Calculated properties

transition-state theory on optB88-vdW//r²SCAN+rVV10 predicts that MoO2Cl2 adsorbed on a full inhibitor layer of HCOOH (bound by HCOOH + OH* → CHO2* + H2O; 4.5 per nm²), less one molecule per cell, on amorphous Al$_{2}$O$_{3}$ surface with an OH density of 7.2 nm⁻² (surface cell area 1.11 nm²) (remark: not checked against measurements; one patch of a glass that a learned potential made; the slab has a lower form; with estimated vibrations) has an Arrhenius activation energy for molecular desorption (400 °C) of 0.79 eV, a common logarithm of k$_{des}$ in s⁻¹ for the molecularly adsorbed species leaving intact at 250 °C of 9.6, a common logarithm of k$_{des}$ in s⁻¹ for the molecularly adsorbed species leaving intact at 400 °C of 11.3 and a common logarithm of k$_{des}$ in s⁻¹ for the molecularly adsorbed species leaving intact at 550 °C of 12.4. r²SCAN ΔSCF predicts that the nearest metal to an H on metal at interstitial H (charge -1) in a-InGaZnO (In:Ga:Zn = 10:1:1) (remark: not checked against measurements; a learned potential made the glass; some sites include a lasting rearrangement of the glass; most sites probably have a lower form) has a 1σ spread of the In 3d core-level binding-energy shift over 14 sites where that atom is In of 0.23 eV. r²SCAN+rVV10 gives the reaction AcOH → OAc* + H* (by O-H scission; AcOH = acetic acid) on bare Co(0001) (0.84 nm² cell) (remark: not checked against measurements) a reaction energy from the separated reactants to the adsorbed products, with the surface annealed of -1.79 eV. harmonic transition-state theory on optB88-vdW//rev-vdW-DF2 gives the elementary step SiH$_{4}$(ads) + F(ads) → SiH$_{3}$(ads) + HF(ads) on the Si-terminated (110) surface of Mo$_{3}$Si (remark: the same calculation in rev-vdW-DF2 missed its lab check on barriers) a log₁₀(k$_{1}$/s⁻¹), forward step, per site with θ = 1 for each adsorbed reactant, T = 200 °C of -4.3, a log₁₀(k$_{1}$/s⁻¹), forward step, per site with θ = 1 for each adsorbed reactant, T = 300 °C of -1.3, a log₁₀(k$_{1}$/s⁻¹), forward step, per site with θ = 1 for each adsorbed reactant, T = 400 °C of 0.9 and a common logarithm of the rate constant of the back reaction in s⁻¹ per site, at 300 °C and unit coverages of 8.6.